Simulation summary

diamond cubic silicon, pair made of F in an interstitial position and a Pt substitutional, lowest-energy structure taken separately for each charge; DFT-HSE06; defect level E(+1/0) − Ev, hydrostatic strain with ΔV/V₀ = +1.5% 0.652 eV; ε(+1/0) − E_VBM at +2% (001) biaxial strain, lowest-energy orientation 0.338 eV; ε(+1/0) − E_VBM for the lowest-energy orientation under [110] uniaxial stress at +1% strain 0.598 eV